{"formula": "CaRu2P2", "sg": "Fmmm", "xc": "LDA (VWN)", "DOS near E_F (about ±0.4 eV) [states/eV per atom]": 0.314}
{"formula": "TiPtGe", "sg": "P-6m2", "xc": "r²SCAN", "DOS near E_F (about ±0.4 eV) [states/eV per atom]": 0.492}
{"formula": "Sr2Bi3", "sg": "C2/m", "xc": "BEEF-vdW", "DOS near E_F (about ±0.4 eV) [states/eV per atom]": 0.456}
{"formula": "SrNi2Si2N", "sg": "Fmmm", "xc": "rVV10", "DOS near E_F (about ±0.4 eV) [states/eV per atom]": 0.357}
{"formula": "NbSn3S8", "sg": "P-3m1", "xc": "HSE06+D3(BJ)", "DOS near E_F (about ±0.4 eV) [states/eV per atom]": 0.254, "Γ-point frequency of the computational cell's topmost phonon branch [1/cm]": 356.9}
{"formula": "Pt2CuAl", "sg": "P4/mmm", "xc": "r²SCAN", "DOS near E_F (about ±0.4 eV) [states/eV per atom]": 0.200}
{"formula": "HfNbWAl9", "sg": "Fmm2", "xc": "r²SCAN", "DOS near E_F (about ±0.4 eV) [states/eV per atom]": 0.191}
{"formula": "MgScB4", "sg": "Pmmm", "case": "SL with (m, n) = (1, 1)", "xc": "r²SCAN", "DOS near E_F (about ±0.4 eV) [states/eV per atom]": 0.185, "free-carrier plasma energy averaged over all directions [eV]": 4.806, "direction-averaged ρλ [10⁻¹⁶ Ω m²]": 15.08}
{"formula": "VMoGe4", "sg": "C2/m", "xc": "HSE06", "DOS near E_F (about ±0.4 eV) [states/eV per atom]": 0.301, "Γ-point frequency of the computational cell's topmost phonon branch [1/cm]": 292.9}
{"formula": "GeSn2", "sg": "P3m1", "case": "uniaxial strain ∥ [0001]: +3%", "xc": "LDA", "DOS near E_F (about ±0.4 eV) [states/eV per atom]": 0.152}
{"formula": "W2Al", "sg": "I4/mcm", "xc": "r²SCAN", "DOS near E_F (about ±0.4 eV) [states/eV per atom]": 0.590, "Γ-point frequency of the computational cell's topmost phonon branch [1/cm]": 554.4}
{"formula": "Ti2W3S4Se6", "sg": "P3m1", "xc": "PBEsol", "DOS near E_F (about ±0.4 eV) [states/eV per atom]": 0.439}
{"formula": "Ta3B2S", "sg": "P6_3/mmc", "xc": "MS1", "DOS near E_F (about ±0.4 eV) [states/eV per atom]": 0.299}
{"formula": "Sr2ZnAlIn2", "sg": "P1", "xc": "r²SCAN+D3(BJ)", "DOS near E_F (about ±0.4 eV) [states/eV per atom]": 0.353}
{"formula": "MnCu2Al3", "sg": "Cmmm", "xc": "HSE06", "remark": "doubtful: it relaxed to a cell whose proportions differ from the given one's by over 8%", "DOS near E_F (about ±0.4 eV) [states/eV per atom]": 0.245, "maximum site-projected spin moment [μB]": 3.741}
{"formula": "CuAl", "sg": "Pmmn", "case": "with the lattice vectors of AgAl", "xc": "SCAN", "DOS near E_F (about ±0.4 eV) [states/eV per atom]": 0.320}